Calculated properties

formula; space group; case; functional; remark; result
Mg3BN3; P4/mmm; Fe substituting for B, 1 in 8; r²SCAN; doubtful: differences from other cells or methods may come from unequal k-meshes, smearings or other settings; maximum local spin moment 2.405 μ_B
KHg2AlS4; I222, #23; -; HSEsol+SOC; -; theoretical band-gap energy 2.61 eV
MgScCu2; -; (10-10) film, about 11 Å thick (on the ordered crystal's own axes), with Pd for the outermost Cu; HSE06; -; vacuum work function 3.62 eV
Ti3Cu4Si2; P-62m, #189; (10-10) facet, 5.2 Å thick; AM05; -; electronic density of states near the Fermi level (within about 0.2 eV) 0.928 states/eV per atom